Q: What does r2SCAN meta-GGA give for a neutral Si vacancy in orthorhombic iridium monosilicide (Pnma) (remark: not checked against measurements)?
A: The formation energy referenced to bulk Si is 3.52 eV.

Task: estimate the r2SCAN+rVV10//rev-vdW-DF2 result for N adatom on the Mo(110) surface with an initial PF3 areal density of 3.6 nm⁻² (1.12 nm² surface supercell) (remark: the same calculation in rev-vdW-DF2 missed its lab check on clean surfaces).
Answer: formation energy relative to NH3(g) and H2(g) -0.89 eV and shift in adsorption energy vs. the clean surface (positive if weaker) 0.06 eV

Task: estimate the HSE06 hybrid DFT result for interstitial H near the interface of amorphous HfO2 on amorphous In2O3 (0.9 Å into the amorphous In2O3 from interface 1, bonded to 1 O at charge +1, bonded to 2 In at charge -1, Fermi level at the VBM of amorphous In2O3, against H2 molecules) (remark: one site in one model; its depth differs with its charge; not checked against measurements).
Answer: formation energy for a defect charge of -1 3.90 eV

Task: estimate the RPBE//rev-vdW-DF2 result for Zr(MeCp) adsorbed on Al-terminated D023-ZrAl3(110) (remark: the same calculation in rev-vdW-DF2 missed its lab check).
Answer: ΔE_f (vs. Zr(s), CH4(g), H2(g)) 5.15 eV